First-principles data

1. I4Cl in P1: r2SCAN+rVV10 average atomic basin volume of iodine from Bader analysis 41.9 Å³, average atomic basin volume of chlorine from Bader analysis 33.6 Å³
2. Zr$_2$Ta$_3$Ru in P6$_3$/mmc, hexagonal: r2SCAN electron occupation of the 4d subshell per zirconium atom 3.0, band center ε_4d − E$_F$ of occupied Zr states -1.43 eV, electron occupation of the 5d subshell per tantalum atom 4.0, band center ε_5d − E$_F$ of occupied Ta states -1.87 eV, electron occupation of the 4d subshell per ruthenium atom 7.3, band center ε_4d − E$_F$ of occupied Ru states -2.84 eV